an isolated pair of neutral B and Si atoms, lowest electronic state found, head-on collision, by centre-of-mass energy by scalar-relativistic CCSD(T) (remark: not checked against measurements) → turning-point distance for a collision energy of 10 eV 1.182 Å, turning-point distance for a collision energy of 30 eV 0.938 Å, turning-point distance for a collision energy of 100 eV 0.648 Å, turning-point distance for a collision energy of 300 eV 0.4471 Å, turning-point distance for a collision energy of 1000 eV 0.2685 Å, turning-point distance for a collision energy of 3000 eV 0.1447 Å
B4 zinc oxide, (H_i + v_Zn) complex, charge -1, Cs symmetry, local vibrational mode: the highest of 5 found about its light atoms, mainly a stretch of O-H by r²SCAN (remark: further local modes may be missing) → ν_anh(0→1) of the uncoupled mode 3290 cm-1, anharmonic v = 0 → 2 transition wavenumber 6379 cm-1, anharmonic v = 0 → 1 transition wavenumber on deuteration (H → D) 2435 cm-1, hydrogen-to-deuterium ratio of anharmonic vibrational wavenumbers 1.351, relative anharmonic shift from the harmonic wavenumber -5.5 %
atomic H adsorbed on Ge(111), with one Cl on each top Ge atom, coverage 0.80 per nm², reacted: HCl (with Cl from the surface, unbound) by r²SCAN+rVV10 (remark: not checked against measurements; other products may be lower) → energy of reactive adsorption from the gas phase, negative for exothermic adsorption -1.22 eV
aqueous species Si(C2O4)2(OH)(H2O)⁻, octahedral, singlet, ligand bound by 4 carboxyl O; ligand, in any protonation state: oxalate by B3LYP-D4/C-PCM with no outer waters → shortest distance from Si to a coordinated carboxyl O atom 1.781 Å, Si–O(ligand carboxyl) bond length (max.) 1.813 Å, bond distance between silicon and the hydroxyl oxygen 1.679 Å, r(Si–O_water) 1.902 Å
(001) surface of tetragonal (P42/nmc) ZrO2, indexed on the primitive cell, with water at a chemical potential of -1.5 eV from a free molecule's energy at 0 K, lowest termination found by r²SCAN+rVV10 (remark: not checked against measurements) → surface energy 1.65 J/m², water coverage 0 H2O per nm²
NH2 on F-precovered Mo(321) (7.2 F/nm²), lateral cell area: 1.11 nm² by optB88-vdW//rev-vdW-DF2 (remark: the same calculation in rev-vdW-DF2 missed its lab check on clean surfaces) → E_form using NH3 gas and H2 gas as references -1.29 eV, coverage-induced change in adsorption energy from the clean surface (positive if weaker) 0.45 eV
ZrO2 (polar orthorhombic, No. 29) doped with Ga on 6.25% of cation sites and F on 3.12% of anion sites, σ = 0, Zr30Ga2O62F2 SQS (one configuration), homogeneous P reversal through P4_2/nmc by HSE06 on r²SCAN+rVV10 geometries → calculated band-gap energy (at the transition state) 5.7 eV
aminated monoclinic-phase HfO2(001) whose surface holds 3.8 bridging NH2 and 3.8 bridging OH per nm², etch step *Hf + *OH + HCl(g) → *Hf-Cl + H2O(g) (HCl turning OH into H2O), A = 1.06 nm² per surface cell by r²SCAN+rVV10 (remark: the surface is metastable, as it has a lower form) → ZPVE correction to the activation barrier from the adsorbed state -0.05 eV, change in zero-point energy from the separated reactants to the transition state 0.00 eV, ΔZPE of adsorption before reaction 0.05 eV
amorphous InGaZnO4 of low density (5.53 g/cm³), Zn atom (bonded to 4 O; 3.49 Å from the defect) at an O vacancy holding one H (charge +1; as H on metal; the missing O was bonded to 3 In and 1 Ga; nearest metals Ga at 1.9 Å, In at 2.3 Å, In at 2.4 Å, In at 2.5 Å and In at 3.0 Å) by HSE06 on r²SCAN geometries (remark: such values missed their lab check; a learned potential made the glass) → ⁶⁷Zn quadrupole coupling constant (C_Q) -25.7 MHz
amorphous ternary oxide containing indium and gallium in a mole ratio of 3 to 1, In atom (bonded to 6 O; 3.84 Å from the defect) at interstitial H (charge -1; as H on metal; nearest metals Ga at 1.5 Å, In at 2.3 Å, In at 2.5 Å, In at 3.3 Å and Ga at 3.4 Å) by r²SCAN (remark: not checked against measurements; a learned potential made the glass; usually not the lowest form at this charge; includes a lasting rearrangement of the glass; without the cell's charged background, about 0.2 eV higher per unit of positive charge; with the core hole its sign may differ) → In 1s binding energy shift without final-state effects, relative to the In average in the defect-free film -0.47 eV, defect-induced initial-state shift in the In 1s binding energy of the same atom -0.05 eV
pristine RuAl(110), N atom (in C6H18N3Sn; bonded to 2 C and Sn; one of 2 alike) of reacted Sn(NMe2)4 (split into C6H18N3Sn (on Al and Ru) and C2H6N (on Al and Ru)), coverage 1.00 × 10¹⁴ cm⁻² by r²SCAN ΔSCF on r²SCAN+rVV10 geometries (remark: not checked against measurements; other products may be lower) → N 1s BE shift vs. N bonded to 2 C and Sn in Sn(NMe2)4(g) (WF of adsorbate-free surface added) -1.01 eV, initial-state contribution to the N 1s core-level shift relative to N bonded to 2 C and Sn in gas-phase Sn(NMe2)4, after adding the work function of the adsorbate-free surface 0.76 eV, final-state (screening) part of the N 1s shift (relative to N bonded to 2 C and Sn in gaseous Sn(NMe2)4, after adding the adsorbate-free surface's work function) -1.77 eV
β-gallium(III) oxide in C2/m, No. 12, In_Ga, octahedral Ga site, neutral charge state, defect concentration 1 × 10²⁰ cm⁻³ by r²SCAN + T-matrix and Boltzmann transport (remark: this method missed its lab check) → mean phonon relaxation rate due to defect scattering at 1.5 THz 0.77 ns⁻¹, mean phonon relaxation rate due to defect scattering at 2 THz 3.6 ns⁻¹, mean phonon relaxation rate due to defect scattering at 3 THz 46 ns⁻¹, mean phonon relaxation rate due to defect scattering at 4 THz 43 ns⁻¹, mean phonon relaxation rate due to defect scattering at 6 THz 34 ns⁻¹
Sc-doped wurtzite GaN with Sc on 41.7% of cation sites, filling adjacent (0001) planes one after another, Ga28Sc20N48 cell relaxed to zero stress, spatially uniform P reversal passing through the layered hexagonal configuration by r²SCAN (remark: not checked against measurements) → barrier height for polarization switching 164.1 meV per formula unit, E_reversed − E_initial (dopants fixed in place) -2.7 meV per formula unit
the reaction CH3CHCH* → CH2CHCH* + H* on Si-terminated NiSi2(111) by RPBE//rev-vdW-DF2 (remark: not checked against measurements) → energy of reaction with all species adsorbed separately 0.33 eV
trigonal V2N (divanadium nitride) in P-31m, No. 162, interstitial Cu diffusion by PBEsol on r²SCAN geometries (remark: not checked against measurements) → in-plane migration barrier, (001) plane 1.08 eV, 3D migration barrier 2.14 eV, E_sol of Cu at the highest saddle point (μ_Cu = E_bulk) 6.00 eV
diamond cubic silicon, Os_i, charge -1, spin 1/2, about D2d symmetry, nucleus: Si with 4 Si at 2.35 to 2.36 Å, 4.48 Å from the atom with the most spin, mean of 4 alike by PBEsol on HSE06 geometries → N↑ − N↓ in the atom's Voronoi cell 0.004 electrons
O/Al(111) with 21.8 O atoms nm⁻² adsorbed on the originally clean surface, A = 0.83 nm² per surface cell by r²SCAN+rVV10 (remark: a rebuilt layer, which a real surface needn't reach) → average Bader charge on surface Al atoms with 1 added O, after surface modification 0.61 e, avg. Al-Al back bond length, surface before modification, intact bonds, surface Al with 1 added O 2.826 Å, final mean length of surviving Al–Al back bonds at surface Al coordinated by 1 added O 2.865 Å
adsorbed Al(CH3CH(CH2)CH3)2Cl on the Al–Ir-terminated (110) surface of IrAl by detailed balance with unit sticking on rev-vdW-DF2 (remark: this method missed its lab check on binding energies; an adsorbate has partly split) → base-10 logarithm of the desorption rate constant in s⁻¹ at 200 °C -5.2, base-10 logarithm of the desorption rate constant in s⁻¹ at 300 °C -1.0, base-10 logarithm of the desorption rate constant in s⁻¹ at 400 °C 2.0
one Mn atom on substrate-free monolayer 1H-MoSe2 with one vacant Mo site, where the adatom comes to rest by r²SCAN+rVV10 → QB(Mn) 0.93 e, Mn magnetic moment (Hirshfeld) 2.37 μ_B, net magnetic moment (spin) 1 μ_B, shortest manganese–selenium distance 2.42 Å
a-Si3N4 with 4.3 NH2/nm² and 4.3 NH/nm², reaction Mo(MeCp)(CO)2(NO) → Mo(MeCp)(CO)(NO)* + CO (Mo(MeCp)(CO)2(NO) = dicarbonyl(methylcyclopentadienyl)(nitrosyl)molybdenum) at a full inhibitor layer of acetic acid (bound by AcOH + NH2* → C2H3O2* + NH3; 4.3 per nm²), at a gas pressure of 10 Pa, in a 1.16 nm² simulation cell by transition-state theory on HSE06-D3(BJ)//r²SCAN+rVV10 (remark: not checked against measurements; an unconfirmed saddle; its edge-sharing tetrahedra may be unusually reactive; one patch of a glass that a learned potential made; the slab has a lower form; with estimated vibrations) → decadic logarithm of the rate coefficient in s⁻¹ for reaction out of the adsorbed state at 250 °C -14.5
TaCl3 adsorbate on Al3Ta(110), Al-terminated by detailed balance with unit sticking on RPBE//rev-vdW-DF2 (remark: the same calculation in rev-vdW-DF2 missed its lab check on binding energies; may be bound too weakly, as this method favours another spin) → base-10 logarithm of the desorption rate constant in s⁻¹ at 200 °C -12.0, base-10 logarithm of the desorption rate constant in s⁻¹ at 300 °C -7.0, base-10 logarithm of the desorption rate constant in s⁻¹ at 400 °C -3.5
amorphous SiO2 with 4.1 OH/nm², reaction O-H* + HfCp(OMe)3 → O-Hf(C5H5)(OMe)2* + MeOH (HfCp(OMe)3 = (cyclopentadienyl)trimethoxohafnium), at a gas pressure of 10 Pa, in a 1.45 nm² simulation cell by transition-state theory on optB88-vdW//r²SCAN+rVV10 (remark: r2SCAN+rVV10 missed its lab check on sticking probabilities; one patch of a glass that a learned potential made; the slab has a lower form) → Arrhenius activation energy for reaction from the adsorbed state (250 °C) 0.32 eV, decadic logarithm of the rate coefficient in s⁻¹ for reaction out of the adsorbed state at 250 °C 9.5, log10 of the rate constant of the reverse reaction in s⁻¹ at 250 °C 7.1, log10 of the fraction of impinging molecules that react at 250 °C 0.0
gas-phase dissociative electron attachment e⁻ + GaMe(OSiH3) → GaMe + SiH3O⁻ by r²SCAN-D4//ωB97X-D3(BJ) (remark: not checked against measurements) → Eth (thermochemical, 0 K) 0.12 eV
Co in P63/mmc, free-standing 1.78 nm thick (0001) film, 9 atomic layers, 300 K, current along [11-20] by GGA-PBEsol (remark: not checked against measurements) → ballistic conductance per unit width for a Fermi level shift of -0.2 eV 26.2 G₀/nm, ballistic conductance per unit width for a Fermi level shift of -0.1 eV 26.2 G₀/nm, ballistic conductance per unit width for a Fermi level shift of +0.1 eV 27.7 G₀/nm, ballistic conductance per unit width for a Fermi level shift of +0.2 eV 28.6 G₀/nm